Simulation summary

- Mg2Sc2AlGaO8 (Pm, #6): DFT-PBEsol mixing enthalpy with respect to R3m MgScGaO4 and R3m MgScAlO4 -0.353 meV per atom